Simulation summary

A surface Co atom (bonded to 9 Co, and to Cl and W of the adsorbate; level with the adsorbate-free surface's top heavy atom; one of 3 alike) beside the adsorbed product of the step WCl5 → WCl4* + Cl* on Co(0001) (clean surface) (areal coverage of 1.19 per square nanometer) was studied in PBEsol ΔSCF on r2SCAN+rVV10 geometries (remark: its lab check passed, but had no case like this; the program warned about the relaxation's electronic state; the product may have lower forms; about the mean of a spin-split line), where its Co 2p3/2 core-level shift with respect to the substrate line equals -0.12 eV.